Simulation summary

A Ga atom (bonded to 5 O; 3.79 Å from the defect) at an O vacancy holding one H (charge +1; as H on metal; the missing O was bonded to 3 Ga; nearest metals Ga at 1.8 Å, Ga at 2.2 Å, Ga at 2.3 Å, Ga at 3.1 Å and Ga at 3.6 Å) in glassy Ga2O3 was studied in r2SCAN (remark: not checked against measurements; a learned potential made the glass; without the cell's charged background, about 0.2 eV higher per unit of positive charge; with the core hole its sign may differ), where its initial-state Ga 1s binding-energy shift (relative to its element's mean in the defect-free film) equals -0.01 eV and its initial-state Ga 1s binding-energy shift (relative to the same atom without the defect) equals 0.03 eV.